First-principles data

AgCoRuF₆ (P3̄1c, No. 163) was studied in r2SCAN+U, where its heat of formation equals -1.9 eV/atom.
Within DFT-r2SCAN, Rh₆AuIn₅ (Cmmm, No. 65) is found to have an average Bader charge of Rh of -0.54 e, an average Bader charge of Au of -0.38 e and an average Bader charge of In of 0.73 e.